Simulation summary

compound & symmetry & system & theory & remark & result & measured \\
\hline
SrAg$_2$AlSe$_4$ & I222 & (001) surface, 7.8 Å film & r²SCAN & - & D(E) averaged from about 0.2 eV below to about 0.2 eV above E$_F$ 0.496 states/eV per atom & - \\
Ti5AlSb2 & I4/mcm & (101) surface, 6.9 Å film & PBEsol & - & D(E) averaged from about 0.2 eV below to about 0.2 eV above E$_F$ 1.342 states/eV per atom & - \\
CoPt2 & I4/mmm & (110) surface, 5.7 Å film & HSE06 & - & D(E) averaged from about 0.2 eV below to about 0.2 eV above E$_F$ 0.431 states/eV per atom; spin polarisation in the vicinity of the Fermi level -25.92 %; maximum local spin moment 2.589 μB & - \\
ruthenium trioxide (RuO$_3$) & P6$_3$22 & (11$\bar{2}$0) surface, 7.1 Å film & HSE06 & - & D(E) averaged from about 0.2 eV below to about 0.2 eV above E$_F$ 0.288 states/eV per atom & - \\
L12 Pt$_3$Sn & Pm$\bar{3}$m & (111) surface, 4.6 Å film & WC & - & D(E) averaged from about 0.2 eV below to about 0.2 eV above E$_F$ 1.040 states/eV per atom & - \\
Mn$_3$Ir & Pm$\bar{3}$m & - & v2-sregTM & - & D(E) averaged from about 0.2 eV below to about 0.2 eV above E$_F$ 1.037 states/eV per atom; spin polarisation in the vicinity of the Fermi level 6.65 %; maximum local spin moment 0.901 μB & Mn3Ir (L12 (AuCu3 type), Pm-3m): ordered moment 2.6 μB (for Mn) \\
Rb$_4$Hg$_2$O & C2/m & (110) surface, 12.4 Å film & HSE06 & - & D(E) averaged from about 0.2 eV below to about 0.2 eV above E$_F$ 0.381 states/eV per atom & - \\
AlTiSiN & P6$_3$mc & (10$\bar{1}$0) surface, 12.3 Å film & SOGGA & doubtful: the cells may differ in a second way, such as a distortion that only some of them made, so their differences needn't come from the stated change & D(E) averaged from about 0.2 eV below to about 0.2 eV above E$_F$ 0.549 states/eV per atom & - \\
NbV$_2$C$_2$ & R$\bar{3}$m & (11$\bar{2}$0) surface, 6.0 Å film & r²SCAN & - & D(E) averaged from about 0.2 eV below to about 0.2 eV above E$_F$ 0.783 states/eV per atom & - \\
Co$_4$Ga$_3$Ge & P4/mmm & (110) surface, 8.0 Å film & LDA & - & D(E) averaged from about 0.2 eV below to about 0.2 eV above E$_F$ 0.629 states/eV per atom; maximum local spin moment 0.010 μB & - \\
Ba$_2$ZnAl$_2$ & Immm & (010) surface, 6.8 Å film & r²SCAN & doubtful & D(E) averaged from about 0.2 eV below to about 0.2 eV above E$_F$ 0.841 states/eV per atom & - \\
Sc$_2$FeSi$_2$ & C2/m & - & HSE06 & - & D(E) averaged from about 0.2 eV below to about 0.2 eV above E$_F$ 0.358 states/eV per atom & - \\
NbW$_5$Mo$_4$ & P4/mmm & (110) surface, 8.9 Å film & HISS & doubtful & D(E) averaged from about 0.2 eV below to about 0.2 eV above E$_F$ 0.544 states/eV per atom & - \\
manganese aluminum (MnAl) & I4$_1$/amd & (101) surface, 6.6 Å film & PBEsol+SOC & - & D(E) averaged from about 0.2 eV below to about 0.2 eV above E$_F$ 0.852 states/eV per atom; maximum local spin moment 3.410 μB; maximum absolute m$_{orb}$ over all atomic sites 0.018 μB & - \\
La$_4$In$_3$ & R$\bar{3}$ & (11$\bar{2}$0) surface, 14.6 Å film & PBEsol & - & D(E) averaged from about 0.2 eV below to about 0.2 eV above E$_F$ 0.948 states/eV per atom & - \\
WCr2 & I4/mmm & (001) surface, 8.8 Å film & PBEsol & - & D(E) averaged from about 0.2 eV below to about 0.2 eV above E$_F$ 1.069 states/eV per atom; spin polarisation in the vicinity of the Fermi level 16.95 %; maximum local spin moment 2.295 μB & - \\
Nb$_3$SiN & Cmcm & (110) surface, 12.5 Å film & r2SCAN+rVV10+SOC & - & D(E) averaged from about 0.2 eV below to about 0.2 eV above E$_F$ 0.543 states/eV per atom & - \\
YZr2Ga & - & (110) film, about 8 Å thick (on the ordered crystal's own axes) & r²SCAN & - & D(E) averaged from about 0.2 eV below to about 0.2 eV above E$_F$ 1.020 states/eV per atom & - \\
TaRuRhGe & I-4m2 & (100) surface, 4.0 Å film & PBEsol & - & D(E) averaged from about 0.2 eV below to about 0.2 eV above E$_F$ 0.657 states/eV per atom & - \\
Ag$_2$Zn$_2$Sn & P4/mbm & (100) surface, 3.9 Å film & PBEsol & doubtful & D(E) averaged from about 0.2 eV below to about 0.2 eV above E$_F$ 0.368 states/eV per atom & - \\
MgAg3In3 & R-3 & (10-11) surface, 12.7 Å film & optPBE-vdW & - & D(E) averaged from about 0.2 eV below to about 0.2 eV above E$_F$ 0.390 states/eV per atom & - \\
Y3Pd2Ga3Ge & P-62m & - & LDA & - & D(E) averaged from about 0.2 eV below to about 0.2 eV above E$_F$ 0.366 states/eV per atom & - \\
VMo$_6$ & R$\bar{3}$m & - & HSE06 & - & D(E) averaged from about 0.2 eV below to about 0.2 eV above E$_F$ 0.401 states/eV per atom & - \\
V$_{11}$Mo & Immm & (001) surface, 6.3 Å film & r²SCAN & - & D(E) averaged from about 0.2 eV below to about 0.2 eV above E$_F$ 1.499 states/eV per atom & - \\
Pt$_5$Ag$_4$ & I4/mmm & (100) surface, 8.5 Å film & r2SCAN+SOC & - & D(E) averaged from about 0.2 eV below to about 0.2 eV above E$_F$ 0.855 states/eV per atom & - \\
AuAgSb & F$\bar{4}$3m & (110) surface, 9.1 Å film & HSE06 & doubtful & D(E) averaged from about 0.2 eV below to about 0.2 eV above E$_F$ 0.310 states/eV per atom & - \\
TaAu & - & (101) film, about 8 Å thick ({221} on the underlying cubic axes), with Pd for the outermost Au & WC & - & D(E) averaged from about 0.2 eV below to about 0.2 eV above E$_F$ 0.472 states/eV per atom & - \\
CrCoPt2 & I4/mmm & (100) surface, 5.6 Å film & PBEsol & not the ground state & D(E) averaged from about 0.2 eV below to about 0.2 eV above E$_F$ 1.449 states/eV per atom; spin polarisation in the vicinity of the Fermi level 13.07 %; maximum local spin moment 2.917 μB & - \\
ScPtAgZn & F$\bar{4}$3m & (110) surface, 9.0 Å film & r²SCAN & doubtful & D(E) averaged from about 0.2 eV below to about 0.2 eV above E$_F$ 0.446 states/eV per atom & - \\
RuRh$_2$Pd & R$\bar{3}$m & (11$\bar{2}$0) surface, 5.4 Å film & PBEsol & - & D(E) averaged from about 0.2 eV below to about 0.2 eV above E$_F$ 1.538 states/eV per atom & - \\
Co2AgCu & I4/mmm & (100) surface, 3.6 Å film & HISS & - & D(E) averaged from about 0.2 eV below to about 0.2 eV above E$_F$ 0.261 states/eV per atom & - \\
Ag$_4$Al$_3$ & Cm & - & HISS & - & D(E) averaged from about 0.2 eV below to about 0.2 eV above E$_F$ 0.255 states/eV per atom & - \\